crystal	system	theory	remark	result
HfO2:Ca (Pca2₁, 3.12% cation-site substitution, 1.56% of O sites vacant for charge balance)	(001) epitaxial film, -2% biaxial strain, alloy modeled by one Hf31CaO63 SQS	HSE06 on r²SCAN+rVV10 geometries	not checked against measurements	calculated bandgap energy (counting any defect levels) 5.24 eV
Zr(NMe2)4 adsorbed on amorphous InGaZnO4 with 6.9 OH per nm²	undissociated, 0.86 molecules/nm²	RPBE-D3//r²SCAN+rVV10	not checked against measurements; one small patch, and a learned potential made the glass; the surface is metastable, as it has a lower form; at best metastable, as a reacted form is lower in r2SCAN+rVV10	adsorption energy (negative if bound) -2.46 eV
polar o-Hf0.5Zr0.5O2 co-doped on the cation sublattice with Y (6.25%) and Ta (6.25%)	(001) epitaxial film, 0% biaxial strain, alloy modeled by one Hf14Zr14Y2Ta2O64 SQS	DFT-r2SCAN	not checked against measurements	mean static dielectric constant at fixed strain 24.3; κ along the surface normal of the film (static, fixed strain) 25.2; tr(ε_∞)/3 4.88; low-frequency dielectric constant along [100], the long axis, at constant strain 21.0; ε_b at fixed strain (static) 26.7; κ along the polar axis c (static, fixed strain) 25.2
the reaction Mo(CH2CHCHCH2)2* + O* → Mo(CH2CHCHCH2)(CH2CHCCH2)* + OH* on Mo(110)	-	RPBE//rev-vdW-DF2	the barrier may be far too high, as the path may not begin at the reactant's lowest pose	barrier height from the separately adsorbed reactants 1.53 eV
polar orthorhombic (Pca21) HfO2	(001) film at -2% biaxial strain, single domain, axis 1 the long one and 3 along the polarization as counted from fluorite	r²SCAN+rVV10	not checked against measurements	stiffness tensor element c44 104 GPa; stiffness tensor element c55 113 GPa; stiffness tensor element c66 162 GPa
oxidative attack of H2O2 on the Ga–Sb bond of the Ga(OH)2(H2O)–SbH2 cluster model of GaSb in water	microsolvated by 3 additional H2O, c(etchant) = 1 mol/L, oxidation in multiple steps	ωB97M-V/C-PCM//B3LYP-D4	this method missed its lab check; B3LYP-D4 and ωB97M-V disagree, so the saddle may be misplaced; probably too high, as this functional overestimates saddles with a long O-O bond; the metal has fewer neighbors than in many solids, so may react far more easily than its film; the metal may hold too few waters; ωB97M-V's barriers on metals are below measured ones	Δ‡G at 25 °C (greatest increase from the reactants or any preceding local minimum) 118.3 kJ mol⁻¹; log10 of the per-bond transition state theory rate in s⁻¹ at 25 °C in 1 M etchant -7.9
the reaction CH2C(C)NCHC* + O* → CHC(C)NCHC* + OH* on Ni(111)	-	harmonic transition-state theory on rev-vdW-DF2	this method missed its lab check on barriers	200 °C forward rate constant per site at unit coverages, log10(k/s⁻¹) 0.4; 300 °C forward rate constant per site at unit coverages, log10(k/s⁻¹) 2.7; 400 °C forward rate constant per site at unit coverages, log10(k/s⁻¹) 4.3; log10 of the reverse rate constant in s⁻¹ at 300 °C, per site at unit coverages 4.9
a-InGaZnO (In:Ga:Zn = 1:1:2) with one O atom replaced by F	on the O site with neighbors Zn (1.94 Å), Zn (2.00 Å), In (2.12 Å) and Ga (2.14 Å) in the pristine host	HISS	a learned potential made the glass; not checked against measurements; one site in one model; includes a lasting rearrangement of the glass	energy of the oxygen vacancy filling reaction with half a molecule of F2 (defect charge 0 unfilled and +1 filled, Fermi level at the conduction band minimum, negative if favoured) -4.01 eV; energy of the oxygen vacancy filling reaction with half a molecule of F2 (defect charge +2 unfilled and +1 filled, Fermi level at the conduction band minimum, negative if favoured) -5.84 eV